Computed values

According to r2SCAN meta-GGA, a (0001)-oriented surface of rhombohedral InGaZnO$_{4}$ [R3m] (cation-ordered R3m structure, 17.2 Å slab, relaxed in the 1×1 cell, cut between atomic planes 1.96 Å apart, with O outermost on one side and Ga and O on the other, on the side cut with Ga and O outermost, for the O atom 2.29 Å below the outermost atom) (remark: a lower structure may be missing; may depend on the slab's thickness) has an outward displacement from the ideal bulk position of 0.07 Å, an in-plane shift Δr$_{∥}$ from the bulk lattice site of 0.00 Å, a Bader charge of -1.32 e, a shortest O-Ga interatomic distance of 1.894 Å and an on-site magnetic moment m of 0.00 Bohr magnetons.

At the r2SCAN meta-GGA level, the (10-10) surface of BeO [P63mc] (wurtzite structure, 18.7 Å slab, relaxed in the 1×1 cell, cut between atomic planes 1.56 Å apart, with Be and O outermost on both sides, for the Be atom 0.26 Å below the outermost atom) shows an outward displacement from the ideal bulk position of -0.31 Å, an in-plane shift Δr$_{∥}$ from the bulk lattice site of 0.86 Å, a Bader charge of 1.72 e and a shortest Be-O interatomic distance of 1.487 Å.

At the r2SCAN meta-GGA level, the (10-10) surface of SiO2 [P3121] (α-quartz structure, 17.0 Å slab, relaxed in the 1×1 cell, a corrugated cut whose sides interlock by 1.15 Å, with O outermost on both sides, on one of the slab's two faces, for the outermost O atom) (remark: the slab may have begun to change phase, so it may depend on the thickness; may depend on the slab's thickness) shows an outward relaxation from the bulk position (lower of 2 distinct values) of -2.38 Å, a Δz relative to the bulk site, outward positive, highest of 2 distinct values of 0.29 Å, a Δr$_{∥}$ from the bulk site, lowest of 2 distinct values of 1.35 Å, a lateral relaxation from the bulk lattice site (higher of 2 distinct values) of 1.68 Å, a Bader atomic charge (minimum of 2 unique values) of -1.62 e and a QTAIM charge (higher of the 2 different values it takes) of -1.46 e.

At the r2SCAN meta-GGA level, a (101)-oriented surface of tetragonal Bi$_{2}$O$_{2}$Se [I4/mmm] (anti-ThCr2Si2-type structure, 18.6 Å slab, relaxed in the 1×1 cell, cut between atomic planes 1.10 Å apart, with Bi outermost on both sides, for the Se atom 1.06 Å below the outermost atom) shows an outward displacement from the ideal bulk position of 0.03 Å, an in-plane shift Δr$_{∥}$ from the bulk lattice site of 0.02 Å, a Bader charge of -0.95 e and a shortest Se-Bi interatomic distance of 2.915 Å.

According to GGA-PBEsol, a kink in the step along [001] on the (110) surface of W [Im-3m] (unreconstructed, from the vicinal (14 7 -1) surface with kinks 11.0 Å apart and terraces 6.7 Å wide, mean over the W atoms with 8 neighbours within 3.28 Å) has a displacement u$_{⊥}$ from the bulk lattice site (normal to the vicinal plane, positive outwards) of -0.20 Å, a mean bond-length relaxation (d − d$_{bulk}$)/d$_{bulk}$ of -3.0 % and an ε$_{d}$ − E$_{F}$ (occupied states only) of -2.25 eV.

At the r2SCAN meta-GGA level, a (100)-oriented surface of orthorhombic TiSi$_{2}$ [Cmcm] (C49 structure (a < c < b), relaxed 15.9 Å slab in a 1×1 cell, atoms of the cut plane divided between the halves, one face ending in 1 Ti and 1 Si per cell, the other in 1 Ti and 3 Si per cell, face ending in 1 Ti and 1 Si per cell, Si atom 1.52 Å below the outermost atom) (remark: r2SCAN probably overstates the clean faces' magnetism) shows an outward displacement from the ideal bulk position of 0.18 Å, an in-plane shift Δr$_{∥}$ from the bulk lattice site of 0.11 Å, a Bader charge of -0.42 e, a nearest-neighbor Si-Si distance of 2.373 Å and an on-site magnetic moment m of 0.00 Bohr magnetons.

According to GGA-PBEsol, a kink in the A step (close-packed, with a square microfacet) on the (111) surface of Co [Fm-3m] (unreconstructed, from the vicinal (659) surface with kinks 8.6 Å apart and terraces 8.1 Å wide, mean over the Co atoms with 7 neighbours within 2.94 Å) has a displacement u$_{⊥}$ from the bulk lattice site (normal to the vicinal plane, positive outwards) of -0.11 Å, a mean bond-length relaxation (d − d$_{bulk}$)/d$_{bulk}$ of -2.0 %, an ε$_{d}$ − E$_{F}$ (occupied states only) of -2.02 eV and an on-site magnetic moment m of 1.81 Bohr magnetons.

According to r2SCAN meta-GGA, a (10$\bar{1}$0)-oriented surface of hexagonal Hf [P6$_{3}$/mmc] (slab thickness 16.6 Å, relaxed 1×1 surface cell, interlayer spacing at the cut 1.84 Å, Hf at a depth of 0.88 Å from the outermost atom) (remark: r2SCAN probably overstates the clean faces' magnetism) has an outward displacement from the ideal bulk position of -0.06 Å, an in-plane shift Δr$_{∥}$ from the bulk lattice site of 0.00 Å, a Bader charge of -0.10 e, a nearest-neighbor Hf-Hf distance of 3.084 Å and an on-site magnetic moment m of 0.18 Bohr magnetons.

According to r2SCAN meta-GGA, a (100)-oriented surface of cubic Cu$_{3}$Au [Pm$\bar{3}$m] (L12 structure, 18.7 Å slab, relaxed in the 1×1 cell, cut between atomic planes 1.87 Å apart, with Cu outermost on one side and Cu and Au on the other, on the side cut with Cu outermost, for the Cu atom 1.79 Å below the outermost atom) has an outward displacement from the ideal bulk position of 0.01 Å, an in-plane shift Δr$_{∥}$ from the bulk lattice site of 0.00 Å, a Bader charge of 0.20 e and a nearest-neighbor Cu-Cu distance of 2.589 Å.

According to r2SCAN meta-GGA, a (310)-oriented surface of cubic Si [Fd$\bar{3}$m] (18.1 Å slab, relaxed in the 1×1 cell, a cut that shares one atomic plane's atoms between the two sides, for the outermost Si atom) has an outward displacement from the ideal bulk position of -0.17 Å, an in-plane shift Δr$_{∥}$ from the bulk lattice site of 0.58 Å, a Bader charge of 0.34 e and a nearest-neighbor Si-Si distance of 2.309 Å.

According to GGA-PBEsol, a kink in the step along [010] on the (100) surface of TiN [Fm-3m] (unreconstructed, from the vicinal (13 -1 3) surface with kinks 6.3 Å apart and terraces 9.1 Å wide, the sort of kink that has 0.5 more N atoms than the crystal and its terraces would have, for the Ti atom with 4 neighbours within 2.53 Å) has a displacement u$_{⊥}$ from the bulk lattice site (normal to the vicinal plane, positive outwards) of -0.14 Å, a mean bond-length relaxation (d − d$_{bulk}$)/d$_{bulk}$ of -6.6 % and an ε$_{d}$ − E$_{F}$ (occupied states only) of -3.54 eV.

According to r2SCAN meta-GGA, a (10$\bar{1}$1)-oriented surface of hexagonal TiB$_{2}$ [P6/mmm] (AlB2-type structure, 16.3 Å slab, relaxed in the 1×1 cell, cut between atomic planes 1.36 Å apart, with B outermost on both sides, for the Ti atom 2.31 Å below the outermost atom) has an outward displacement from the ideal bulk position of -0.03 Å, an in-plane shift Δr$_{∥}$ from the bulk lattice site of 0.01 Å, a Bader charge of 1.51 e and a shortest Ti-B interatomic distance of 2.315 Å.

At the GGA-PBEsol level, a kink in the A-type step on the (111) surface of cubic Rh [Fm$\bar{3}$m] (6-fold coordinated Rh atom (neighbors within 3.20 Å) on unreconstructed vicinal (15 13 23) with 8.7 Å wide terraces and 12.0 Å between kinks) shows a displacement u$_{⊥}$ from the bulk lattice site (normal to the vicinal plane, positive outwards) of -0.15 Å, a mean bond-length relaxation (d − d$_{bulk}$)/d$_{bulk}$ of -2.8 % and an ε$_{d}$ − E$_{F}$ (occupied states only) of -2.21 eV.

At the r2SCAN meta-GGA level, a (210)-oriented surface of cubic ZrN [Fm$\bar{3}$m] (15.4 Å thick slab, relaxed (1×1) surface cell, cleaved between planes 1.03 Å apart, both surfaces terminated by Zr and N, Zr atom 1.08 Å below the topmost atom) (remark: r2SCAN probably overstates the clean faces' magnetism) shows an outward displacement from the ideal bulk position of -0.09 Å, an in-plane shift Δr$_{∥}$ from the bulk lattice site of 0.08 Å, a Bader charge of 1.83 e and a shortest Zr-N interatomic distance of 2.155 Å.

At the r2SCAN meta-GGA level, a (311)-oriented surface of cubic Pt [Fm$\bar{3}$m] (slab thickness 15.4 Å, relaxed 1×1 surface cell, interlayer spacing at the cut 1.19 Å, Pt at a depth of 2.24 Å from the outermost atom) (remark: a lower, probably false magnetic state was set aside) shows an outward displacement from the ideal bulk position of -0.05 Å, an in-plane shift Δr$_{∥}$ from the bulk lattice site of 0.01 Å, a Bader charge of 0.02 e and a nearest-neighbor Pt-Pt distance of 2.707 Å.

At the r2SCAN meta-GGA level, a (11$\bar{2}$0)-oriented surface of hexagonal TaN [P$\bar{6}$2m] (ε-phase structure, 15.6 Å slab, relaxed in the 1×1 cell, cut between atomic planes 1.58 Å apart, with N outermost on one side and Ta on the other, on the side cut with N outermost, for the Ta atom 0.65 Å below the outermost atom) (remark: may depend on the slab's thickness; r2SCAN probably overstates the clean faces' magnetism; the clean faces are a reconstruction, which may need heat to form) shows an outward displacement from the ideal bulk position of -0.02 Å, an in-plane shift Δr$_{∥}$ from the bulk lattice site of 0.04 Å, a Bader charge of 2.19 e and a shortest Ta-N interatomic distance of 2.173 Å.

According to GGA-PBEsol, a kink in the step along [001] on the (110) surface of Ta [Im-3m] (unreconstructed, from the vicinal (14 7 -1) surface with kinks 11.5 Å apart and terraces 7.0 Å wide, mean over the Ta atoms with 13 neighbours within 3.41 Å) has a displacement u$_{⊥}$ from the bulk lattice site (normal to the vicinal plane, positive outwards) of -0.05 Å, a mean bond-length relaxation (d − d$_{bulk}$)/d$_{bulk}$ of -1.0 % and an ε$_{d}$ − E$_{F}$ (occupied states only) of -1.85 eV.